Simulation summary

Al<sub>3</sub>CaGe<sub>2</sub>La<sub>2</sub>Pt (space group Amm2) | HSE | electronic DOS in a window of about ±0.2 eV centered on the Fermi energy: 0.363 states/eV per atom
YCo3B2 (space group P6/mmm), at 10 GPa | LAK | electronic DOS in a window of about ±0.2 eV centered on the Fermi energy: 0.483 states/eV per atom
AlP (space group I4/m), at p = 1 GPa | HSE (remark: doubtful: the cell isn't fully relaxed) | electronic DOS in a window of about ±0.2 eV centered on the Fermi energy: 0.327 states/eV per atom
Sc2S (space group P4/nmm) | LDA | electronic DOS in a window of about ±0.2 eV centered on the Fermi energy: 0.871 states/eV per atom